Calculated properties

| formula | symmetry | method | result |
|---|---|---|---|
| C16H11NOS2 | P-1 | r²SCAN+rVV10 | electron band mass 13.00 m₀ |
| Cu3PdCl8 | C2/m | r²SCAN+U+rVV10 | formation enthalpy -0.71 eV atom⁻¹ |
| BaNb2O3(AsO4)2 | R-3m | r2SCAN meta-GGA | ratio of bulk to shear moduli (K/G) 1.68; compressional wave velocity 5.79 km/s; v_t 3.33 km/s; Debye sound velocity v_D 3.70 km/s; Θ_D 441 K; lower limit of lattice thermal conductivity 1.1 W/m·K |
| Na2In3Ge | Cm | r2SCAN meta-GGA | mean atoms-in-molecules (AIM) basin volume for Na 10.6 Å3; mean atoms-in-molecules (AIM) basin volume for In 33.4 Å3; mean atoms-in-molecules (AIM) basin volume for Ge 33.8 Å3 |
| Mn3SiS2F6 | C2 | r²SCAN+U | average Bader charge of Mn 1.43 e; average Bader charge of Si 3.42 e; average Bader charge of S -1.22 e; average Bader charge of F -0.88 e |
| Sr2Pt3InAl4 | P-4m2 | r2SCAN meta-GGA | formation enthalpy -0.87 eV atom⁻¹ |
| CaHfRh2 | P4/mmm | r2SCAN meta-GGA | electric field gradient V_zz at Ca -2.08 ×10²¹ V/m²; asymmetry parameter of the electric field gradient at Ca 0.00; Ca quadrupolar coupling magnitude 2.05 MHz; highest Ca NQR frequency 0.440 MHz; electric field gradient V_zz at Hf 2.04 ×10²¹ V/m²; asymmetry parameter of the electric field gradient at Hf 0.00 |
| NiIr3Sb8 | P2/m | r2SCAN meta-GGA | Ni 3d partial density of states at the Fermi level per eV per Ni atom 0.12; Ir 5d partial density of states at the Fermi level per eV per Ir atom 0.26; Sb 5s partial density of states at the Fermi level per eV per Sb atom 0.019; Sb 5p partial density of states at the Fermi level per eV per Sb atom 0.29 |
| Fe2CoB2 | Immm | r2SCAN meta-GGA | ε′(633 nm) -2.3; ε_2 at 633 nm 21 |
| Ge2VF8 | P-1 | r²SCAN+U+rVV10 | 24 component of the elastic stiffness tensor in Voigt notation 2.3 GPa; 25 component of the elastic stiffness tensor in Voigt notation 2.6 GPa; 26 component of the elastic stiffness tensor in Voigt notation -6.9 GPa; 34 component of the elastic stiffness tensor in Voigt notation -3.6 GPa; 35 component of the elastic stiffness tensor in Voigt notation 4.0 GPa; 36 component of the elastic stiffness tensor in Voigt notation -4.3 GPa |
| NaPdF3 | P2_1/m | r2SCAN meta-GGA | average Bader charge of Na 0.91 e; average Bader charge of Pd 1.13 e; average Bader charge of F -0.68 e |
| YBi2InO6 | P2_1/c | r2SCAN meta-GGA | formation enthalpy -2.03 eV atom⁻¹ |